Computed values

compound & system & functional & remark & tensile surface stress along the 7.17 Å in-plane lattice vector (compression negative) [N/m] & surface stress ⊥ 7.17 Å cell edge (+ tensile, − compressive) [N/m] & absolute off-diagonal component of the surface stress tensor, with one axis along the 7.17 Å cell edge [N/m] \\
\hline
substrate-free ZrO2 film with a thickness of 4 cation layers, cut parallel to the (111) plane of the polar Pca21 crystal & polar axis along c, 1×2 supercell, 1 O²⁻ transferred from the negative to the positive surface per 92 Å² & r2SCAN+rVV10 & not checked against measurements & 3.89 & 2.53 & 0.05 \\